First-principles data

At the PBEsol level, AlBN₂ (space group P4̄m2) shows a wavenumber of the lowest-lying optical phonon at the Brillouin zone centre (negative if imaginary) of 423.4 cm⁻¹, a lattice thermal conductivity at 300 K, averaged over x, y and z of 112.4 W/(m·K), a κL (⊥ c, 300 K) of 120.6 W/(m·K) and a mean κ_lat of the monoisotopic crystal at T = 300 K of 115.1 W/(m·K).

At the HSE06 level, LaYO3 (space group P-6m2) shows a V/N of 20.5 Å^3/atom.